Simulation summary

optB86b-vdW run on Mo2SSe2Te3W in Cm finished: energy of mixing from WMo2SSe5 and WMo2STe5 in the Cm structure = 7.175 meV/atom